Simulation summary

Compound & Space group & Theory & Result & experimental value \\
\hline
TaB3 & C2/m & PET-OMat-S (machine-learned potential) & G_VRH 177.2 GPa; E_VRH 415.9 GPa; νH 0.174; vL (polycrystal) 7.063 km/s; polycrystalline transverse sound velocity 4.439 km/s; Debye temperature from elastic constants 678.7 K & - \\
CdGaSbTe & R3m & SevenNet-0 (machine-learned potential) & G_VRH 10.29 GPa; E_VRH 27.87 GPa; second-order elastic constant C11 43.38 GPa; second-order elastic constant C12 23.55 GPa; second-order elastic constant C13 24.67 GPa; second-order elastic constant C33 58.18 GPa & - \\
Ta2Nb2Co4Si3Ge & I-42m & PET-OMat-S (machine-learned potential) & G_VRH 95.65 GPa; E_VRH 246.9 GPa; highest phonon frequency at q = 0 for the cell used in the calculation 350.8 cm-1; ΔE_mix vs. P-4m2 TaNbCo2Si2 and P-4m2 TaNbCo2Ge2 -0.693 meV atom⁻¹; νH 0.291; vL (polycrystal) 6.131 km/s & - \\
Ba2CaB2Se5S & P1 & SevenNet-l3i5+D3(BJ) (machine-learned potential) & G_VRH 12.93 GPa; E_VRH 34.37 GPa; highest phonon frequency at q = 0 for the cell used in the calculation 843.6 cm-1; ΔE_mix vs. C2/m Ba2CaB2S6 and C2/m Ba2CaB2Se6 -0.159 meV atom⁻¹; νH 0.329; vL (polycrystal) 3.413 km/s & - \\
Hf2RuPd & P4/mmm & PET-OMat-S (machine-learned potential) & G_VRH 49.70 GPa; E_VRH 135.5 GPa; second-order elastic constant C11 241.8 GPa; second-order elastic constant C12 119.4 GPa; second-order elastic constant C13 144.0 GPa; second-order elastic constant C33 192.3 GPa & - \\
CdHg3Se2Te2 & Cmm2 & PBEsol & G_VRH 13.59 GPa; E_VRH 37.09 GPa; νH 0.365; vL (polycrystal) 2.929 km/s; polycrystalline transverse sound velocity 1.352 km/s; Debye temperature from elastic constants 143.6 K & - \\
Cd6SeS5 & P-62m & PET-OMat-S+D3(BJ) (machine-learned potential) & G_VRH 15.62 GPa; E_VRH 43.76 GPa; second-order elastic constant C11 100.4 GPa; second-order elastic constant C12 60.65 GPa; second-order elastic constant C13 51.95 GPa; second-order elastic constant C33 131.2 GPa & - \\
Ni5Cd & P4/mmm & PET-OMat-S (machine-learned potential) & G_VRH 36.89 GPa; E_VRH 102.8 GPa; second-order elastic constant C11 197.0 GPa; second-order elastic constant C12 120.9 GPa; second-order elastic constant C13 161.2 GPa; second-order elastic constant C33 171.1 GPa & - \\
ZnGePAs & Cc & PET-OMat-S (machine-learned potential) & G_VRH 42.25 GPa; E_VRH 104.2 GPa; νH 0.234; vL (polycrystal) 5.131 km/s; polycrystalline transverse sound velocity 3.025 km/s; Debye temperature from elastic constants 356.5 K & - \\
LuTaC2 & R-3m & PET-OMat-S (machine-learned potential) & G_VRH 165.5 GPa; E_VRH 397.3 GPa; second-order elastic constant C11 439.2 GPa; second-order elastic constant C12 104.0 GPa; second-order elastic constant C13 124.5 GPa; second-order elastic constant C33 406.5 GPa & - \\
CoPdNi2In & P3m1 & PET-OMat-S (machine-learned potential) & G_VRH 33.25 GPa; E_VRH 91.84 GPa; second-order elastic constant C11 181.8 GPa; second-order elastic constant C12 131.9 GPa; second-order elastic constant C13 84.31 GPa; second-order elastic constant C33 198.6 GPa & - \\
In4Ga2P3As3 & P3m1 & LDA & G_VRH 33.78 GPa; E_VRH 86.87 GPa; second-order elastic constant C11 117.3 GPa; second-order elastic constant C12 45.58 GPa; second-order elastic constant C13 37.92 GPa; second-order elastic constant C33 131.8 GPa & - \\
LaPtAsO & P4/nmm & MACE-MPA-0 (machine-learned potential) & G_VRH 30.15 GPa; E_VRH 81.09 GPa; second-order elastic constant C11 155.5 GPa; second-order elastic constant C12 72.36 GPa; second-order elastic constant C13 71.93 GPa; second-order elastic constant C33 84.97 GPa & - \\
KCdClBr2 & P2_1/m & PBEsol & G_VRH 6.66 GPa; E_VRH 17.45 GPa; νH 0.310; vL (polycrystal) 2.518 km/s; polycrystalline transverse sound velocity 1.321 km/s & - \\
Zn2ScAl3O8 & R-3m & MACE-MPA-0 (machine-learned potential) & G_VRH 86.15 GPa; E_VRH 222.9 GPa; second-order elastic constant C11 300.6 GPa; second-order elastic constant C12 114.3 GPa; second-order elastic constant C13 105.9 GPa; second-order elastic constant C33 370.0 GPa & - \\
chalcopyrite BeGeP2 & - & PBEsol & G_VRH 65.61 GPa; E_VRH 158.2 GPa; second-order elastic constant C11 153.8 GPa; second-order elastic constant C12 57.41 GPa; second-order elastic constant C13 56.47 GPa; second-order elastic constant C33 157.5 GPa & - \\
V2MoZn & P4/nmm & MACE-MPA-0 (machine-learned potential) & G_VRH 45.84 GPa; E_VRH 126.4 GPa; second-order elastic constant C11 274.0 GPa; second-order elastic constant C12 122.2 GPa; second-order elastic constant C13 132.3 GPa; second-order elastic constant C33 243.8 GPa & - \\
CdY2PbO6 & R3 & SevenNet-l3i5 (machine-learned potential) & G_VRH 43.84 GPa; E_VRH 117.3 GPa; second-order elastic constant C11 204.3 GPa; second-order elastic constant C12 115.0 GPa; second-order elastic constant C13 83.16 GPa; second-order elastic constant C33 143.5 GPa & - \\
Mg2LiAlSe4 & Cm & PBEsol & G_VRH 14.81 GPa; E_VRH 39.76 GPa; νH 0.342; vL (polycrystal) 4.282 km/s; polycrystalline transverse sound velocity 2.096 km/s & - \\
Nb3TiCN2 & Imm2 & PET-MAD-S 1.6 (machine-learned potential) & G_VRH 117.5 GPa; E_VRH 302.2 GPa; νH 0.286; vL (polycrystal) 7.332 km/s; polycrystalline transverse sound velocity 4.016 km/s; Debye temperature from elastic constants 583.4 K & - \\
Zr4Al & I4/m & SevenNet-0 (machine-learned potential) & G_VRH 10.81 GPa; E_VRH 31.27 GPa; second-order elastic constant C11 119.4 GPa; second-order elastic constant C12 91.92 GPa; second-order elastic constant C13 93.39 GPa; second-order elastic constant C33 97.54 GPa & - \\
TaAuPtNi & I-4m2 & PET-OMat-S (machine-learned potential) & G_VRH 53.72 GPa; E_VRH 149.0 GPa; second-order elastic constant C11 251.5 GPa; second-order elastic constant C12 225.2 GPa; second-order elastic constant C13 178.9 GPa; second-order elastic constant C33 311.9 GPa & - \\
BeMgSn2Sb4 & I-42m & PET-OMat-S+D3(BJ) (machine-learned potential) & G_VRH 21.29 GPa; E_VRH 55.14 GPa; second-order elastic constant C11 68.45 GPa; second-order elastic constant C12 34.99 GPa; second-order elastic constant C13 36.05 GPa; second-order elastic constant C33 54.60 GPa & - \\
CaMgIn2 & Fm-3m & PBEsol & G_VRH 21.03 GPa; E_VRH 54.01 GPa; second-order elastic constant C11 61.58 GPa; second-order elastic constant C12 31.72 GPa; second-order elastic constant C44 26.46 GPa; νH 0.284 & - \\
Zr3GeO8 & P-43m & MACE-MPA-0 (machine-learned potential) & G_VRH 81.64 GPa; E_VRH 219.0 GPa; second-order elastic constant C11 373.4 GPa; second-order elastic constant C12 158.5 GPa; second-order elastic constant C44 67.88 GPa; νH 0.341 & - \\
Pb3SeTe2 & P-3m1 & PET-OMAD-S (machine-learned potential) & G_VRH 20.14 GPa; E_VRH 52.22 GPa; second-order elastic constant C11 69.03 GPa; second-order elastic constant C12 21.87 GPa; second-order elastic constant C13 36.90 GPa; second-order elastic constant C33 54.93 GPa & - \\
NbGa & Cmcm & PET-OMat-S (machine-learned potential) & G_VRH 67.58 GPa; E_VRH 175.8 GPa; νH 0.301; vL (polycrystal) 5.440 km/s; polycrystalline transverse sound velocity 2.902 km/s; Debye temperature from elastic constants 376.7 K & - \\
CaMg3Si2 & Pn-3m & PET-OMAD-S (machine-learned potential) & G_VRH 31.87 GPa; E_VRH 77.69 GPa; highest phonon frequency at q = 0 for the cell used in the calculation 329.4 cm-1; ΔE_mix vs. Fm-3m Mg2Si and Fm-3m Ca2Si 51.34 meV atom⁻¹; νH 0.219; vL (polycrystal) 6.656 km/s & - \\
In5GaP4Bi2 & P3m1 & PET-MAD-S 1.6 (machine-learned potential) & G_VRH 23.06 GPa; E_VRH 60.37 GPa; second-order elastic constant C11 82.27 GPa; second-order elastic constant C12 35.93 GPa; second-order elastic constant C13 34.33 GPa; second-order elastic constant C33 102.7 GPa & - \\
B6P2AsSb3 & P3m1 & PET-OMat-S (machine-learned potential) & G_VRH 96.23 GPa; E_VRH 226.9 GPa; second-order elastic constant C11 251.2 GPa; second-order elastic constant C12 55.28 GPa; second-order elastic constant C13 41.88 GPa; second-order elastic constant C33 278.9 GPa & - \\
Cu2SnS3 & Cmc2_1 & MACE-MPA-0 (machine-learned potential) & G_VRH 23.35 GPa; E_VRH 62.23 GPa; highest phonon frequency at q = 0 for the cell used in the calculation 325.9 cm-1; νH 0.333; vL (polycrystal) 4.478 km/s; polycrystalline transverse sound velocity 2.241 km/s & Cu2SnS3 (high-temperature cubic, F-43m): longitudinal speed of sound 4.95 km/s (polycrystal, ultrasonic) \\
LaAuSb & P3m1 & PET-MAD-S 1.6 (machine-learned potential) & G_VRH 25.81 GPa; E_VRH 67.58 GPa; second-order elastic constant C11 116.1 GPa; second-order elastic constant C12 53.38 GPa; second-order elastic constant C13 41.11 GPa; second-order elastic constant C33 61.86 GPa & - \\